Calculated properties

Q: What does r2SCAN ΔSCF on r2SCAN+rVV10 geometries give for a surface Hf atom (bonded to 6 O, and to N of the adsorbate; 3.0 Å below the adsorbate-free surface's top heavy atom) beside reacted Zr(NMe2)4 (turned into C8H25N4Zr (with H from the slab, on Hf and O)) on a-HfO2 functionalized with OH at 6.7 groups/nm² (adsorbate coverage of 0.84 per nm²) (remark: its lab check passed, but had no case like this; one small patch, and a learned potential made the glass; other products may be lower; less sure for a transition metal in a compound)?
A: The hafnium 4f7/2 core-electron binding energy shift (ΔCEBE) from the same level in the substrate is 0.36 eV, the initial-state contribution to the Hf 4f7/2 core-level shift relative to the substrate peak is 0.39 eV and the final-state component of the Hf 4f7/2 CLS (referenced to the substrate line) is -0.03 eV.